DFT results

[HSE06 ΔSCF on r2SCAN+rVV10 geometries] monoclinic HfO₂(001) hydroxylated to 7.6 bridged OH groups/nm², Cl atom (bonded to Al, and to Hf of the surface) of intact adsorbed AlCl3, adsorbate coverage of 0.95 per nm² (remark: not checked against measurements; at best metastable, as a reacted form is lower): chemical shift ΔE_b of the chlorine 2p3/2 binding energy relative to chlorine bonded to aluminum in AlCl₃ vapour = -2.00 eV
[PBEsol ΔSCF on r2SCAN+rVV10 geometries] (2×2)-O_fcc/Ir(111) at θ_O = 0.25, Cl atom (bonded to Nb, and to Ir of the surface; one of 2 alike) of intact adsorbed NbCl5, adsorbate coverage of 0.98 per nm² (remark: not checked against measurements; partly dissociated, with a bond stretched by over 18%; at best metastable, as a reacted form is lower; a bond of the surface opens): ΔE_B(Cl 2p3/2) + Φ(adsorbate-free surface), relative to the average over 5 Cl bonded to Nb in gaseous NbCl₅ = -2.20 eV
[r2SCAN ΔSCF on r2SCAN+rVV10 geometries] clean Al(111), Cl atom (in BCl2; bonded to B, and to Al of the surface) of the adsorbed product of the step BCl3 → BCl2* + Cl*, adsorbate coverage of 0.91 per nm² (remark: not checked against measurements; the product may have lower forms): Cl 2p3/2 binding energy shift relative to Cl bonded to B in gas-phase BCl₃ (work function of the adsorbate-free surface added) = -3.37 eV, Cl 2p3/2 BE shift, initial-state part (adsorbate-free surface WF added, reference: Cl bonded to B in gas-phase BCl₃) = -0.25 eV, Cl 2p3/2 BE shift due to final-state effects, referenced to Cl bound to B in BCl₃ vapor (WF of the adsorbate-free surface added to the BE) = -3.12 eV
[HSE06 ΔSCF on r2SCAN+rVV10 geometries] clean hexagonal La₂O₃(0001), Cl atom (bonded to 3 La of the surface) of reacted SiCl4 (split into Cl3Si (on La and O) and Cl (on La)), adsorbate coverage of 0.83 per nm² (remark: not checked against measurements; other products may be lower; a little less sure, as it converged slowly): chemical shift ΔE_b of the chlorine 2p3/2 binding energy relative to chlorine bonded to silicon in SiCl₄ vapour = -4.40 eV